Simulation summary

crystal  system  method  remark  result
bare W(110) surface  reaction Si(nPr)Cl3 → SiC3H7* + Cl* + Cl* + Cl* (Si(nPr)Cl3 = trichloro(propyl)silane), 10 Pa gas pressure, 1.13 nm² cell  transition-state theory on r2SCAN+rVV10  this method missed its lab check on sticking probabilities; a higher saddle may lie on the way; an approximate top, which may be no true saddle; with estimated vibrations  log10 of the net rate per site in s⁻¹ at 150 °C, for this reaction in the absence of competing ones 4.3; log10 of the net rate per site in s⁻¹ at 250 °C, for this reaction in the absence of competing ones 4.2; log10 of the net rate per site in s⁻¹ at 350 °C, for this reaction in the absence of competing ones 4.1; log10 of the net rate per site in s⁻¹ at 450 °C, for this reaction in the absence of competing ones 3.8
amorphous Si3N4 with 4.3 NH2 and 4.3 NH per nm²  reaction N-H* + MoO2Cl2 → N-MoO2Cl* + HCl at a full inhibitor layer of butyltrihydroxysilane (bound by Si(nBu)(OH)3 + NH2* → SiC4H11O3* + NH3; 3.4 per nm²), 1.16 nm² cell, gas at 10 Pa  transition-state theory on ωB97M-V//r2SCAN+rVV10  not checked against measurements; an unconfirmed saddle; its edge-sharing tetrahedra may be unusually reactive; one patch of a glass that a learned potential made; other bonds change too; the separated products may be too high; the slab has a lower form; with estimated vibrations  log10 of the net rate per site in s⁻¹ at 250 °C, for this reaction in the absence of competing ones -16.1; log10 of the net rate per site in s⁻¹ at 400 °C, for this reaction in the absence of competing ones -12.7; log10 of the net rate per site in s⁻¹ at 550 °C, for this reaction in the absence of competing ones -10.5
amorphous HfO2 with 6.7 OH per nm²  reaction O-H* + HfCp(NMe2)3 → O-Hf(C5H5)(NMe2)2* + HNMe2 (HfCp(NMe2)3 = (cyclopentadienyl)tris(dimethylamido)hafnium) at a full inhibitor layer of pyrrole (bound by pyrrole + OH* → C4H4N* + H2O; 3.3 per nm²), 1.19 nm² cell, gas at 10 Pa  transition-state theory on HSE06-D3(BJ)//r2SCAN+rVV10  not checked against measurements; a surface atom is drawn up, over an unknown barrier; one patch of a glass that a learned potential made; other bonds change too; with estimated vibrations  log10 of the net rate per site in s⁻¹ at 150 °C, for this reaction in the absence of competing ones -14.3; log10 of the net rate per site in s⁻¹ at 250 °C, for this reaction in the absence of competing ones -12.9; log10 of the net rate per site in s⁻¹ at 350 °C, for this reaction in the absence of competing ones -12.0
SiO2 (amorphous, dried, strained exposed Si, 1.4 free OH/nm²)  reaction [C6H5N]H* + HfCl4 → [C6H5N]HfCl3* + HCl at a full inhibitor layer of aniline (bound by aniline → C6H6N* + H*; 1.4 per nm²), 10 Pa gas pressure, 1.45 nm² cell  transition-state theory on r2SCAN+rVV10  not checked against measurements; from a constrained structure, not a true saddle; one patch of a glass that a learned potential made; the slab has a lower form; with estimated vibrations  log10 of the net rate per site in s⁻¹ at 150 °C, for this reaction in the absence of competing ones -6.0; log10 of the net rate per site in s⁻¹ at 250 °C, for this reaction in the absence of competing ones -4.6; log10 of the net rate per site in s⁻¹ at 350 °C, for this reaction in the absence of competing ones -4.0